DFT results

Q: What does r2SCAN give for La2Cu2In3 (C2/m)?
A: The real permittivity ε′ at 633 nm is -6.3 and the imaginary part of the dielectric function at 633 nm is 21.

Task: estimate the r2SCAN+rVV10 shifted to the HSE06 gap result for C30H24N4O2 (P1).
Answer: lowest photon energy with direct absorption coefficient α_dir ≥ 1 μm⁻¹ 3.16 eV, theoretical absorption edge offset above Eg 0.02 eV, lowest photon energy with direct absorption coefficient α_dir ≥ 10 μm⁻¹ 3.16 eV, linear absorption coefficient (direct transitions, 589 nm) 0.00 per μm and ideal PCE at 0.5 μm absorber thickness (direct transitions only) 2.0 %